DFT results

1. monoclinic ScAlO₃ [C2/m, #12]: DFT (PBEsol) cell length a 12.59 angstrom, lattice parameter b 3.114 angstrom, c lattice constant 5.836 angstrom, crystallographic density Dx 3.559 g/cc, nearest-neighbor distance averaged over all atoms 1.830 angstrom, lattice angle β of the conventional cell 101.9 degrees; vs experiment: ScAlO3 (perovskite, Pnma): density = 4.28 g/cm³
2. tetragonal HfZrSi₂O₈ [I-4m2, #119], Bi_Si (site 1 of 2), substitution level 1/6: DFT (PBEsol) cell length a 6.613 angstrom, c lattice constant 6.129 angstrom, ⟨dNN⟩ (dopant site, 4-fold coordination) 2.054 angstrom, volume change per atom 3.296 %
3. beta-cristobalite SiO₂ [I-42d, #122]: DFT (PBE) cell length a 5.043 angstrom, c lattice constant 7.383 angstrom; vs experiment: a = 5.07, c = 7.17 Å (β-cristobalite)
4. MgZn2O3 [P3m1], Cu substituting for Zn (site 3 of 4), 25% Cu: DFT (PBE) cell length a 3.281 angstrom, ⟨dNN⟩ (dopant site, 4-fold coordination) 1.992 angstrom, volume change per atom -0.712 %